| Formula | System | Theory | Remark | Rh 5s contribution to the orbital occupied by the extra electron in the fragmented anion [%] | Proportion of the fragmented anion's extra-electron orbital not accounted for by shells occupied in the isolated atoms [%] | RMS orbital radius r_rms of the additional electron in the fragmented negative ion [Å] |
|---|---|---|---|---|---|---|
| gaseous RhCp(thf) | name: (cyclopentadienyl)(tetrahydrofuran)rhodium | ωB97M-V//ωB97X-D3(BJ) | a ground state's spin is unsure | 84 | 11 | 2.4 |